First-principles data

[r²SCAN+rVV10] dilead oxycarbonate in C2/m: net magnetic moment μ = 0.00 μ_B/atom
[r²SCAN+rVV10] CdLi2S4Sn in Pmn21: net magnetic moment μ = 0.00 μ_B/atom
[r²SCAN+rVV10] HgSb2S4 in C2/m: net magnetic moment μ = 0.00 μ_B/atom
[r²SCAN+rVV10] AsBeK in P63/mmc: net magnetic moment μ = 0.00 μ_B/atom
[DFT-r2SCAN] Ni3Pt3Zr2 in P-6m2: net magnetic moment μ = 0.00 μ_B/atom
[r²SCAN+rVV10] yttrium monoiodide in R-3m (remark: the magnetic order is undecided): net magnetic moment μ = 0.42 μ_B/atom
[vdW-DF-cx] TlF in P4/nmm: net magnetic moment μ = 0.00 μ_B/atom
[r²SCAN+U] 2H-strontium nickelate: net magnetic moment μ = 0.00 μ_B/atom